Crystal; Case; Functional; Remark; Maximum potential energy along the trajectory relative to the perfect crystal [eV]
IGZO; PKA on the O sublattice, layered Ga/Zn-ordered structure (b < a < c), PKA bonded to 1 Ga and 3 In, 182-atom supercell at 0 K, recoil along [-0.05 1 0.05], 39° from aiming at a bonded neighbour, passing 0.5 Å from the O atom 3.3 Å ahead, one trajectory after a 15.7 eV recoil; HSE06 on r2SCAN geometries; "not checked against measurements; may be off, as a trajectory didn't conserve energy well; may depend on the k-points and the cell's size"; 12.01
hafnium dioxide; PKA on the Hf sublattice, baddeleyite-type P2_1/c (a < b < c, β = 99°), 7-fold coordinated by O, 192 atoms, T = 0 K, PKA direction [-1 -0.09 0.02], 47° from the direction toward a bonded neighbour, passing 0.8 Å from the O atom 3.5 Å ahead, one run at E_PKA = 51.4 eV; RPBE on r2SCAN geometries; not checked against measurements; 32.83